At the vdW-DF2 level, GaAl3As2P2 (Pm) shows a calculated band gap of 1.72 eV.
According to BEEF-vdW, Mg3Sc2Co2 (C2/m) has a calculated band gap of 0.00 eV.
According to r2SCAN, Cd2Al (Immm) has a calculated band gap of 0.00 eV.
In experiments on SiC (6H, P63mc), the band gap is 3.03 eV. According to DD-RSH-CAM, 36H-SiC (P3m1) has a calculated band gap of 2.92 eV.
According to HSE06, Ti3Ge (Pm-3n) has a calculated band gap of 0.00 eV.
According to rVV10, C16Co3CrNO14 (P2_1/m) has a calculated band gap of 1.41 eV.
At the PBEsol level, YNiSe3 (Pnma) shows a calculated band gap of 0.00 eV.
At the r2SCAN level, Pd8Sn2Bi (C2/m) (+0.8% uniaxial strain along [100]) shows a calculated band gap of 0.00 eV.
According to HSE06+D3(BJ), C2CuN2Se2 (C2/m) (remark: doubtful) has a calculated band gap of 0.26 eV.
According to CAM-B3LYP, Sr2YO3F (P4/nmm) has a calculated band gap of 7.64 eV.
At the PBEsol level, CaAgAuSiTe3Se (P1) shows a calculated band gap of 0.54 eV.
According to HSE06, ZrVO4 (P2/c) (spins alternating (001) planes) has a calculated band gap of 2.70 eV.